Simulation summary

- β-Ga2O3 (C2/m) with Se on 1.11% of the O sites (6.3×10²⁰ cm⁻³), periodic array of neutral dopants, site beside 3 Ga (1 of them tetrahedral), at the undoped r2SCAN lattice, no spin-orbit coupling: LAK on r2SCAN geometries (remark: not checked against measurements) energy shift of the top of the valence band on doping, with the cores of the host atoms lined up -0.052 eV, Bloch character retained by the valence band edge 81 %, Se character of the VBM 0.9 %, ΔE$_{CBM}$ (doped minus undoped, host cores aligned) 0.065 eV, spectral weight retained by the conduction band edge 98 %, Se contribution to the conduction band minimum 0.7 %
- MgZnO$_{2}$, Pmc2₁ phase, with 6.25% of Mg replaced by Ce (1.3 × 10^21 cm^-3), ordered alloy, periodic array of neutral dopants, at the undoped r2SCAN lattice, no spin-orbit coupling: LAK on r2SCAN geometries (remark: not checked against measurements) energy shift of the top of the valence band on doping, with the cores of the host atoms lined up -0.050 eV, Bloch character retained by the valence band edge 93 %, Ce character of the VBM 0.2 %, energy of the minority-spin valence band edge relative to the majority-spin edge 0.000 eV, ΔE$_{CBM}$ (doped minus undoped, host cores aligned) -0.007 eV, spectral weight retained by the conduction band edge 93 %